Calculated properties

[DFT (r2SCAN)] tetragonal Ni₄Zn (I4/m), (100) face, 8.3 Å thick film: average nearest-neighbor distance ⟨dNN⟩ = 2.396 Å, slab thickness between the outermost nuclei = 7.503 Å, shortest interatomic distance d_min = 2.325 Å
[r2SCAN+D3(BJ)] monoclinic TaMoS₂Se₂ (P2/m), freestanding sheet, 2-layer: average nearest-neighbor distance ⟨dNN⟩ = 2.465 Å, thickness excluding van der Waals radii = 9.422 Å, mean layer spacing = 6.139 Å